DFT results

MoSi2 [I4/mmm], vacancy-mediated migration of Ni, at a Mo lattice site with a paired Mo vacancy, rich limits bounded by the pure elements or by spontaneously forming vacancies, no competing compounds included
functional: DFT-r2SCAN
remark: this method missed its lab check; may not be converged with the cell's size; an upper bound; diffusion in real samples may be far faster
activation energy of diffusion with equilibrium vacancies (Mo-rich): 9.91 eV
activation energy of diffusion with equilibrium vacancies (Si-rich): 8.50 eV